First-principles data

H3O⁺-accompanied HF cleavage of the Si-N bond of SiF2-NH in the SiF2NH(SiH2NH) ring (aq, silicon nitride cluster), explicit solvation by 3 extra waters, 1 molar etchant in preassociated form, associative channel by r²SCAN-D4/SMD//B3LYP-D4 (remark: this method missed its lab check; the change with temperature is unreliable; rough, as its top isn't a saddle; ωB97M-V's Si-N barriers are far below those from measured etch rates) => log10 of the pseudo-first-order Eyring rate constant per bond in s⁻¹ at 80 °C and 1 mol/L preassociated etchant 7.1